First-principles data

Calculations on Sr2MnTe3 in Pnma with r2SCAN+rVV10 yield an E above hull of 41 meV/atom, a cohesive energy (E_coh) of 3.99 eV atom⁻¹, a D_calc of 5.15 g/cm3 and a formation enthalpy with spin-orbit coupling of -1.500 eV atom⁻¹.